## fluorinated monoclinic HfO2(-111), with 18.3 F per nm², reaction Hf* + 4 F* + Zn(C2H5)2(g) → Hf vacancy + HfF3(C2H5)(g) + ZnF(C2H5)(g) at a top Hf atom (originally bonded to already come out onto the surface, 6.3 Å from its site, and has 6 F), in a rebuilt form of the surface, 1.31 nm² cell
HSE06-D3(BJ)//r2SCAN+rVV10 results
remark: r2SCAN+rVV10 missed its lab check on which materials etch; the surface has many rebuilt forms, and lower ones may exist; the surface is metastable, as it has a lower form
overall reaction energy, normalized per atom removed: 3.66 eV

## nitrogen incorporated in place of oxygen in an amorphous oxide of In, Ga and Zn in the atomic ratio 10:1:1, at an O site originally bonded to In at 2.07 Å, In at 2.10 Å, In at 2.16 Å, Fermi level at the conduction band minimum, against ½N2 and ½O2
DFT-r2SCAN results
remark: a learned potential made the glass; not checked against measurements, and a related check on crystals missed; one site in one model
formation energy in charge state +1: 5.20 eV